First-principles data

r2SCAN meta-GGA run on rhombohedral Ga2Co15Y2 (space group R-3m, rhombohedral) finished: site magnetic moment (max.) = 1.84 Bohr magnetons, J_s = 1.14 T, spin polarization ratio at the Fermi energy (absolute value) = 51 %, energy change from FM to the most stable non-FM ordering = 131 meV per magnetic atom